formula	system	theory	remark	computed mean energy of the second-lowest majority-spin V d level in the gap (above the valence band edge) [eV]	computed bottom of the second-lowest majority-spin V d level in the gap (above the valence band edge) [eV]	computed top of the second-lowest majority-spin V d level in the gap (above the valence band edge) [eV]	filling of the second-lowest majority-spin V d level in the gap [%]	share on V of the second-lowest majority-spin V d level in the gap [%]
3C-SiC crystal (F-43m) with 1.5×10²¹ vanadium atoms per cubic centimeter incorporated on 3.12% of its silicon sites	periodic dopant array, charge state q = 0, cell fixed to the undoped r2SCAN lattice, local symmetry -42m, no SOC	TASK on r²SCAN geometries	not checked against measurements; another form is close in energy, and other methods may prefer it	2.08	1.98	2.13	0.0	85